DFT results

Within r2SCAN+rVV10, B1-phase GaN with Li occupying 12.5% and Ti occupying 25% of cation sites (stress-free, one quasi-random Ga30Ti12Li6N48 cell) is found to have a mean Bader charge of Ga of 1.74 e, a mean Bader charge of Li of 0.89 e, a mean Bader charge of Ti of 2.09 e and a mean Bader charge of N of -1.72 e.
Within r2SCAN+rVV10, layered hexagonal (held flat) GaN with Mg on 16.7% of the cation sites and Sn on 16.7% of the cation sites (stress-free, one quasi-random Ga32Mg8Sn8N48 cell) is found to have a mean Bader charge of Ga of 1.69 e, a mean Bader charge of Mg of 1.71 e, a mean Bader charge of Sn of 2.12 e and a mean Bader charge of N of -1.76 e.